DFT results

Within r2SCAN, AgZnP (F-43m) is found to have an energy of formation of 0.01 eV/atom.
Hf₂TiN₃ (P-3m1) was studied in PBEsol, where its energy of formation equals -1.87 eV/atom.
Ti2InGe (P63/mmc) was studied in MACE-MPA-0 (machine-learned potential), where its energy of formation equals -0.20 eV/atom.
Within PW91, TiMoC (I-4m2) is found to have an energy of formation of -0.44 eV/atom.
Within WC, HgZnSTe (R3m) (remark: doubtful: it includes the strain energy of another functional's geometry) is found to have an energy of formation of -0.32 eV/atom.
LiZnP (F-43m) was studied in PET-MAD-S 1.6+D3(BJ) (machine-learned potential), where its energy of formation equals -0.69 eV/atom.
Within r2SCAN, ZrNb3C4 (Pmmm) is found to have an energy of formation of -0.80 eV/atom.
Within LDA, Pt4Te3S (I-42m) is found to have an energy of formation of -0.12 eV/atom.
CdZnS2 (P63mc) was studied in PBEsol, where its energy of formation equals -0.69 eV/atom.
B2AsSb (P-4m2) was studied in PBEsol, where its energy of formation equals 0.22 eV/atom.
Within LDA, SnGeSe₄ (I-4) is found to have an energy of formation of -0.22 eV/atom.
Zr3Hf (Pm-3m) was studied in PET-OMAD-S (machine-learned potential), where its energy of formation equals 0.04 eV/atom.